First-principles data

At the DD-PBE0 on HSE06 geometries level, a tungsten interstitial defect (W$_{\mathrm{i}}$) in ZB gallium arsenide (charge +2, spin 1, about C3v symmetry, nucleus: W with 4 Ga at 2.56 to 2.69 Å and 6 As at 2.78 to 2.85 Å, part of the defect and with the most spin) shows an atomic spin population (Voronoi partitioning) of 1.315 electrons.
According to rev-vdW-DF2, Rh(100) with adsorbed CH$_{3}$CH$_{2}$CHC has a shortest C–Rh bond length between adsorbate and surface of 2.10 angstrom and a longest C-C bond length in the adsorbate of 1.53 angstrom.